DFT results

We ran PBEsol on HSE06 geometries on a pair made of a Cu interstitial and C at the O position in α-aluminium oxide (R-3c) (charge +1, spin 1, about C1 symmetry, nucleus: Cu with 1 C at 1.89 Å, 5 O at 1.98 to 2.11 Å and 2 Al at 2.21 to 2.27 Å, part of the defect, 1.89 Å from the atom with the most spin) (remark: transition-metal guests' couplings missed their lab check; the orbital term is left out, and may be large) and found that its axial ⁶³Cu hyperfine coupling b (A∥ = a + 2b) is 89.2 MHz.
We ran HSE06 hybrid DFT on a Ga antisite on the Sb site in zinc-blende gallium(III) antimonide (most stable configuration of each charge state) (remark: the spin is unsure; not checked against measurements) and found that its lowest principal value of the elastic dipole (positive if it expands the crystal) (charge 0) is -4.6 eV, its middle principal value of the elastic dipole (positive if it expands the crystal) (charge 0) is 2.0 eV and its highest principal value of the elastic dipole (positive if it expands the crystal) (charge 0) is 2.0 eV.
When a C atom (bonded to 3 H and C; one of 3 alike) of intact adsorbed GaEt3 on p(2×2) asymmetric-dimer reconstruction of clean Ge(100) (surface coverage 0.78 nm⁻²) is calculated with r2SCAN ΔSCF on r2SCAN+rVV10 geometries (remark: its lab check passed, but had no case like this; at best metastable, as a reacted form is lower), the core-level C 1s binding energy (from the vacuum level of the adsorbate-free surface, calibrated to one measured line) is 288.92 eV.
We ran optB86b-vdW on r2SCAN geometries on La migration by the vacancy mechanism in AuAl2 (Fm-3m) (on Al's site, paired with a vacancy of Al, rich limits set by the pure elements or spontaneous vacancies, ignoring other compounds) (remark: the same calculation in r2SCAN missed its lab check; an upper bound; diffusion in real samples may be far faster) and found that its activation energy of diffusion with equilibrium vacancies (Au-rich) is 0.55 eV and its activation energy of diffusion with equilibrium vacancies (Al-rich) is 1.21 eV.
We ran r2SCAN meta-GGA on RuSi (Pm-3m) (in tension along [211], other stresses relaxed) (remark: past the first instability in r2SCAN) and found that its distance between the Ru-Si neighbours that the load stretches most (at 22.5% tensile strain) is 3.115 Å, its distance between the Ru-Si neighbours that the load stretches most (at 25% tensile strain) is 3.182 Å and its distance between the Ru-Si neighbours that the load stretches most (at 27.5% tensile strain) is 3.249 Å.
We ran rev-vdW-DF2 on the reaction SiF* → F* + Si* on Si-terminated ZrSi2(021) (axes c < a < b) (remark: this method missed its lab check) and found that its activation barrier from the adsorbed reactant is 1.08 eV.
When the reaction Ru(C6H6)(chd)* → Ru(cyclo[CCHCHCHCHCH])(chd)* + H* on Al-terminated RuAl(100) precovered with 16.1 H per nm² (1.61 nm² cell, chd: 1,3-cyclohexadiene) is calculated with r2SCAN+rVV10//rev-vdW-DF2 (remark: the same calculation in rev-vdW-DF2 missed its lab check on clean surfaces' barriers; the barrier may be too high, as the path starts above the reactants' lowest state), the activation barrier from the adsorbed reactant is 1.95 eV.
We ran DFT-LDA on HfO2:Y (Pca2₁, 6.25% cation-site substitution, 1.56% of O sites vacant for charge balance) (biaxially strained (-2%) (111) film, single Hf30Y2O63 SQS, coherent polarization reversal, O-crossing path through Pbcm (cation planes traversed)) (remark: the same calculation in r2SCAN+rVV10 missed its lab check; real films switch at far lower fields) and found that its intrinsic coercive field from the path's steepest slope (forward) is 17.7 MV/cm and its intrinsic coercive field from the path's steepest slope (backward) is 17.1 MV/cm.
We ran r2SCAN meta-GGA on a Ga atom (bonded to 4 O; 3.13 Å from the defect) at interstitial H (charge +1; as a hydroxyl; nearest metals Ga at 2.4 Å, Zn at 2.5 Å, Ga at 2.6 Å, Ga at 3.0 Å and Ga at 3.1 Å) in non-crystalline Ga-Zn oxide of metal composition Ga:Zn = 2:1 (remark: such values missed their lab check; a learned potential made the glass) and found that its quadrupole coupling C_Q of ⁷¹Ga is -8.8 MHz and its field-gradient asymmetry η is 0.15.
When an O atom (bonded to 3 Al at 1.75 to 1.80 Å; 2.6 Å from the defect's centre; 4.3 Å into the amorphous Al2O3 from the electrode's outer plane) at interstitial F (2.0 Å into the amorphous Al2O3 from the electrode's outer plane) in a stack of amorphous Al2O3 capacitor with TaN(001) electrodes and 4.8 excess O atoms per nm² is calculated with PBEsol ΔSCF on r2SCAN geometries (remark: atoms' shifts narrowly missed their lab check; one small model of the interface; the stack has a lower, rebuilt form; the oxide's binding energies are probably too high), the core-level O 1s binding energy (from the Fermi level, calibrated to one measured line) is 532.70 eV.
We ran DD-PBE0 on HSE06 geometries on a pair made of interstitial N and Fe at the Ga position in wurtzite gallium mononitride (P63mc) (charge 0, spin 2, about Cs symmetry, nucleus: Ga with 4 N at 1.94 to 1.96 Å, 3.18 Å from the atom with the most spin) and found that its quadrupole coupling eQVzz/h of ⁶⁹Ga is -6.70 MHz and its net spin on the atom (in its Voronoi cell) is 0.002 electrons.
When the recoil ejection of ZrF from the surface of fluorinated monoclinic ZrO2(001), with 7.5 bridging F per nm² (kick along the outward normal to the group ZrF as a whole with ligands that it shared with its neighbours, which has 4 Zr-O, 1 Zr-F and 1 F-Zr bonds to the surface and whose Zr lies 1.14 Å below the highest atom, 1.07 nm² cell at 0 K) is calculated with PBEsol on r2SCAN geometries (remark: not checked against measurements), the frozen-atom removal energy (to take neutral ZrF far away with every atom frozen) is 20.19 eV.
When the O-transfer channel of the gas-phase IrCl(CO)2 + N2O reaction leading to IrOCl(CO)2 + N2 is calculated with r2SCAN-D4//ωB97X-D3(BJ) (remark: the same calculation in ωB97M-V missed its lab check on activation energies; strong spin-orbit coupling is left out; a far lower saddle may exist), the activation enthalpy at 298 K (from separated reactants, triplet path) is 174.3 kJ/mol.
We ran r2SCAN+rVV10//rev-vdW-DF2 on the reaction AlI* → Al* + I* on Al/Co-terminated CoAl(110) precovered with 6.6 O per nm² (0.91 nm² cell) (remark: the same calculation in rev-vdW-DF2 missed its lab check on clean surfaces' barriers; the energy of spin polarization is rev-vdW-DF2's; any barrier to entering the layer is left out; the slab's lower magnetic state isn't used) and found that its energy of the transition state relative to the gas-phase reactant is -3.43 eV.
When interstitial O in amorphous InGaZnO4 (at a site where it rests at charge 0 as a peroxide ion, with O bonded to Ga at 1.98 Å, Zn at 2.23 Å, In at 2.25 Å, and O bonded to Ga at 1.97 Å, Zn at 2.43 Å) is calculated with HSE06 hybrid DFT (remark: a learned potential made the glass; not checked against measurements, and a related check on crystals missed; a single hole may be bound too weakly; one site in one model), the effective correlation energy U is -0.21 eV.
When the reaction TiCpCl3* → TiCl3* + (Cp)* on Al-terminated γ-TiAl(110) precovered with 19.0 Ti per nm² (cell cross-section 1.37 nm^2) is calculated with harmonic transition-state theory on optB88-vdW//rev-vdW-DF2 (remark: the same calculation in rev-vdW-DF2 missed its lab check on clean surfaces' barriers; the barrier may be far too high, as the path may not begin at the reactant's lowest pose; the surface itself rearranges; the layer rearranges into a lower form than its reference; the path may rise further; only an estimate, as no saddle converged; may be too fast, as any rise to the separated fragments isn't counted), the log10 of the reaction probability per collision from the gas (300 °C) is 0.0.